| Formula | Symmetry | Case | Theory | Result |
|---|---|---|---|---|
| pyrite-type CdS2 | - | +3% uniaxial strain along [111] | GGA-PBEsol | energy relative to the unstrained structure 3.837 meV atom⁻¹; uniaxial normal stress (compression negative) 2.119 GPa |
| Na6AsPO8 | P23 | - | r²SCAN | average volume per atom 13.2 Å3/atom |
| L10 MnGa | - | - | GGA-PBEsol | net magnetization 1.26 μB per atom |
| ZnSiO3 | Pnma | - | GGA-PBE | effective mass of electrons 0.32 mₑ |